DFT results

vdW-DF2 gives Sn(NMe2)4 adsorbed on bare Ti(0001) (coverage 0.84 per nm², reacted: split into SnC2H6N (on Ti), C2H5N (on Ti), 3 × H (on Ti), C2H6N (on Ti) and C2H4N (on Ti), 3 Sn-N and 3 C-H bonds opened) (remark: may include a change of the slab's magnetic state) a minimum Sn-Ti distance between adsorbate Sn and surface Ti of 2.64 Å.